* corundum (aluminum oxide), Ca-for-Al substitution paired with a C-for-O substitution, charge 0, spin 1/2, about C1 symmetry, nucleus: Al with 5 O at 1.85 to 1.99 Å and 1 C at 2.14 Å, 2.14 Å from the atom with the most spin: HSE06 hybrid DFT (remark: this charge is never the stable one; the isotropic part lacks core polarization) isotropic ²⁷Al HFCC 64.8 MHz, b(²⁷Al) = (A∥ − A_iso)/2 7.90 MHz
* aluminum nitride, H interstitial defect paired with a Be-for-Al substitution, charge -1, spin 1/2, about Cs symmetry, nucleus: Al with 4 N at 1.90 to 1.92 Å and 1 H at 1.94 Å, 1.94 Å from the atom with the most spin, mean of 2 alike: HSE06 hybrid DFT (remark: this charge is never the stable one; the isotropic part lacks core polarization) isotropic ²⁷Al HFCC -16.8 MHz, b(²⁷Al) = (A∥ − A_iso)/2 1.83 MHz